DFT results

Calculations on monoclinic PtVGe (No. 11) with PBEsol+DMFT yield a max. long-lived d moment (PM state) of 0.189 μ_B, an instantaneous d-shell moment (maximum over sites) of 1.847 μ_B and a QP mass enhancement of 1.232. Calculations on Mg3Ta2NbPt6 (Cmmm) with PBEsol+DMFT yield a max. long-lived d moment (PM state) of 0.094 μ_B, an instantaneous d-shell moment (maximum over sites) of 1.723 μ_B and a QP mass enhancement of 1.022. Calculations on rhombohedral RhAuTe2 (No. 166) with PBEsol+DMFT yield a max. long-lived d moment (PM state) of 0.000 μ_B, an instantaneous d-shell moment (maximum over sites) of 1.120 μ_B and a QP mass enhancement of 1.030. With PBEsol+DMFT, we obtain for tetragonal Al4RuZr5 (No. 123) a max. long-lived d moment (PM state) of 0.075 μ_B, an instantaneous d-shell moment (maximum over sites) of 1.485 μ_B and a QP mass enhancement of 1.012. Calculations on orthorhombic WTi (No. 65) with PBEsol+DMFT yield a max. long-lived d moment (PM state) of 0.222 μ_B, an instantaneous d-shell moment (maximum over sites) of 1.628 μ_B and a QP mass enhancement of 1.146. Calculations on FeNi5 (Cmmm) (on the lattice of PdNi5) with PBEsol+DMFT yield a max. long-lived d moment (PM state) of 2.627 μ_B and an instantaneous d-shell moment (maximum over sites) of 2.821 μ_B. Calculations on orthorhombic Cu4CdCaO6 (No. 25) with PBEsol+DMFT yield a max. long-lived d moment (PM state) of 0.833 μ_B and an instantaneous d-shell moment (maximum over sites) of 0.935 μ_B. Calculations on hexagonal GaMo2C (No. 187) with PBEsol+DMFT yield a max. long-lived d moment (PM state) of 0.126 μ_B, an instantaneous d-shell moment (maximum over sites) of 1.752 μ_B and a QP mass enhancement of 1.129. With PBEsol+DMFT, we obtain for tetragonal AuCuBa2O4 (No. 123) a max. long-lived d moment (PM state) of 0.019 μ_B, an instantaneous d-shell moment (maximum over sites) of 0.476 μ_B and a QP mass enhancement of 1.001. Calculations on cubic AuFe4Sc (No. 216) with PBEsol+DMFT yield a max. long-lived d moment (PM state) of 1.767 μ_B, an instantaneous d-shell moment (maximum over sites) of 2.349 μ_B and a QP mass enhancement of 4.212. With PBEsol+DMFT, we obtain for hexagonal Co5W (No. 189) (with the lattice vectors of CuCo5) a max. long-lived d moment (PM state) of 0.343 μ_B, an instantaneous d-shell moment (maximum over sites) of 1.499 μ_B and a QP mass enhancement of 1.599. Calculations on tetragonal AlMo (No. 129) with PBEsol+DMFT yield a max. long-lived d moment (PM state) of 0.097 μ_B, an instantaneous d-shell moment (maximum over sites) of 1.740 μ_B and a QP mass enhancement of 1.082. Calculations on tetragonal InNi2IrB (No. 123) with PBEsol+DMFT yield a max. long-lived d moment (PM state) of 0.087 μ_B, an instantaneous d-shell moment (maximum over sites) of 0.998 μ_B and a QP mass enhancement of 1.229. With PBEsol+DMFT, we obtain for tetragonal Zn3MnTe4 (No. 111) a max. long-lived d moment (PM state) of 4.816 μ_B and an instantaneous d-shell moment (maximum over sites) of 4.835 μ_B. With PBEsol+DMFT, we obtain for orthorhombic RuSi (No. 62) (with the lattice vectors of PtSi) a max. long-lived d moment (PM state) of 0.165 μ_B, an instantaneous d-shell moment (maximum over sites) of 1.476 μ_B and a QP mass enhancement of 1.208. With PBEsol+DMFT, we obtain for tetragonal IrFe4 (No. 87) (uniaxial strain ε = +3% along [110]) a max. long-lived d moment (PM state) of 2.226 μ_B and an instantaneous d-shell moment (maximum over sites) of 2.589 μ_B.